PBE+D3(BJ) gives In<sub>5</sub>AlN<sub>6</sub> (P-6m2) a density of 5.008 g/cm^3, a mean nearest-neighbour distance of 2.031 Å, a lattice parameter along the a axis of 3.516 Å, a unit-cell parameter c of 21.21 Å and an average In-site bond length (3 nearest neighbors) of 2.031 Å. DFT-PBEsol gives ZnLiPO<sub>4</sub> (Pnma) (remark: doubtful) a harmonic average of the effective mass of holes over crystal directions of 2.181 m_e. PET-OMat-S (machine-learned potential) gives Sn<sub>2</sub>Cu<sub>2</sub>AuAg<sub>3</sub> (Amm2) (biaxial ε<sub>∥</sub> = -0.75%, (001) plane) a ΔE vs. the undeformed cell of 0.544 meV atom⁻¹ and a ⟨σ<sub>∥</sub>⟩ (tension positive) of -0.638 GPa. PET-OMat-S (machine-learned potential) predicts that VRuS4 (P21/c) (at 5 GPa) has a volume of 15.3 Å³/atom.